DFT results

compound, symmetry, method, mixing enthalpy with respect to R-3m HfTaV4 and R-3m HfNbV4 [meV atom⁻¹]
Hf2TaNbV8, R3m, PW91, 0.418